At the HSE06 hybrid DFT level, Ca3Pt2Ga9 [C2/m] shows a density of states N(E) averaged over approximately EF ± 0.4 eV of 0.258 states/eV per atom.

At the DFT (PBEsol) level, molybdenum on the hafnium site (12-fold site) in tetragonal Hf₅Te₄ [I4/m] (20% Mo) shows a density of states N(E) averaged over approximately EF ± 0.4 eV of 0.490 states/eV per atom.

At the vdW-DF2 level, monoclinic MoRuRhCo [Pm] shows a density of states N(E) averaged over approximately EF ± 0.4 eV of 0.827 states/eV per atom.

At the r2SCAN meta-GGA level, Ca substituting for Mg (next to 12 Cu, 1 In and 3 Mg) in Mg3Cu8In [P3m1] (1 in 9) shows a density of states N(E) averaged over approximately EF ± 0.4 eV of 0.357 states/eV per atom.

According to DFT (PBEsol), orthorhombic Sr₂NiZn₃Ga₄ [C222] has a density of states N(E) averaged over approximately EF ± 0.4 eV of 0.475 states/eV per atom.

At the r2SCAN meta-GGA level, cobalt on the palladium site in tetragonal PdTeI [P4₂/mmc] (1 in 8) shows a density of states N(E) averaged over approximately EF ± 0.4 eV of 0.258 states/eV per atom.

According to DFT (PBEsol), Au2GaTe3 [Cc] has a density of states N(E) averaged over approximately EF ± 0.4 eV of 0.377 states/eV per atom, a G_Hill of 15.26 GPa, a Hill Young's modulus EH of 42.13 GPa, a VRH Poisson's ratio of 0.380, a longitudinal sound velocity vl (polycrystalline) of 3.147 km/s and a shear sound speed (polycrystalline) of 1.383 km/s.

At the DFT (PBEsol) level, osmium on the iron site in B2 FeSi (12.5% Os) shows a density of states N(E) averaged over approximately EF ± 0.4 eV of 0.434 states/eV per atom.